Simulation summary

Q: What does HSE give for TiMo2Sb (space group No. 40) (remark: doubtful: it includes the strain energy of another functional's geometry)?
A: The ΔE_f is -0.28 eV/atom.

Task: estimate the r2SCAN+SOC result for TaTi3C2 (space group No. 6).
Answer: ΔE_f -0.74 eV/atom

Task: estimate the SevenNet-0 (machine-learned potential) result for CsNCO (space group No. 160).
Answer: ΔE_f -1.06 eV/atom

Q: What does PET-MAD-S 1.6+D3(BJ) (machine-learned potential) give for MgZnCd2STe3 (space group No. 6)?
A: The ΔE_f is -0.75 eV/atom.

Q: What does GGA-PBEsol give for CsScS2 (space group No. 194)?
A: The ΔE_f is -1.78 eV/atom.

Q: What does GGA-PBEsol give for Nb4CuGa (space group No. 97)?
A: The ΔE_f is -0.11 eV/atom.

Task: estimate the r²SCAN result for AgCaYF6 (space group No. 143).
Answer: ΔE_f -3.68 eV/atom

Task: estimate the HSE result for BaCa3S4 (space group No. 123).
Answer: ΔE_f -2.24 eV/atom

Task: estimate the LDA result for Ru2W3C2N3 (space group No. 187).
Answer: ΔE_f -0.05 eV/atom

Q: What does r2SCAN+SOC give for W4Pt (space group No. 166)?
A: The ΔE_f is 0.18 eV/atom.

Task: estimate the BEEF-vdW result for BaSnO2 (space group No. 59).
Answer: ΔE_f -2.08 eV/atom

Q: What does r²SCAN give for ScBi2InO6 (space group R3)?
A: The ΔE_f is -2.04 eV/atom.

Task: estimate the r²SCAN result for WHfO4 (space group No. 44).
Answer: ΔE_f -2.46 eV/atom

Q: What does GGA-PBEsol give for Ga7AlAs7P (space group R3m)?
A: The ΔE_f is -0.34 eV/atom.

Q: What does SCAN+rVV10 give for Ba2CdIn (space group No. 225)?
A: The ΔE_f is -0.50 eV/atom.

Q: What does BEEF-vdW give for PtSbSe (space group No. 31)?
A: The ΔE_f is -0.38 eV/atom.

Task: estimate the GGA-PBEsol result for La2Ni2O3N (space group Fmmm).
Answer: ΔE_f -1.86 eV/atom

Task: estimate the HSE06+D3(BJ) result for TiAuCl6 (space group No. 2).
Answer: ΔE_f -1.12 eV/atom

Q: What does GGA-PBEsol give for ScAgCuAl (space group No. 216)?
A: The ΔE_f is -0.37 eV/atom.

Q: What does BLYP give for MgNiO2 (space group No. 123)?
A: The ΔE_f is -1.82 eV/atom.

Task: estimate the RPA@r2SCAN result for KNaRbIrH6 (space group No. 216).
Answer: ΔE_f -0.31 eV/atom

Task: estimate the r2SCAN+rVV10 result for CdI2-type nickel dioxide.
Answer: ΔE_f -0.93 eV/atom

Q: What does GGA-PBEsol give for VHf2NbC4 (space group No. 65)?
A: The ΔE_f is -0.70 eV/atom.

Q: What does HSE give for TaCuAl4 (space group No. 123) (remark: doubtful: it includes the strain energy of another functional's geometry)?
A: The ΔE_f is 0.10 eV/atom.

Q: What does r²SCAN give for In2Al5As6Sb (space group No. 160)?
A: The ΔE_f is -0.48 eV/atom.

Task: estimate the rVV10 result for W2Mo2SSe7 (space group No. 156).
Answer: ΔE_f -0.57 eV/atom

Q: What does rSCAN give for CsNaLiTaS4 (space group No. 82)?
A: The ΔE_f is -1.41 eV/atom.

Task: estimate the SevenNet-0 (machine-learned potential) result for CoPt2Cu (space group No. 47).
Answer: ΔE_f -0.11 eV/atom

Task: estimate the PET-OMat-S (machine-learned potential) result for Ti2VC (space group No. 194).
Answer: ΔE_f -0.33 eV/atom

Q: What does r²SCAN give for Hg4SSe2Te (space group No. 115)?
A: The ΔE_f is -0.22 eV/atom.

Task: estimate the r²SCAN result for Mg2Sc2Cu (space group No. 139).
Answer: ΔE_f -0.15 eV/atom

Task: estimate the optB88-vdW result for CaYPt2 (space group No. 123) (remark: doubtful: it includes the strain energy of another functional's geometry).
Answer: ΔE_f -1.19 eV/atom